{"formula": "reaction Cr(CO)6(g) + e⁻ → Cr(CO)5⁺(g) + CO(g) + 2e⁻", "xc": "B2GP-PLYP-D3(BJ)//ωB97X-D3(BJ)", "remark": "this method's mean absolute error is over its lab check's limit; the double hybrid and the other functionals disagree; a ground state's spin is unsure", "thermochemical threshold at 0 K [eV]": 10.92}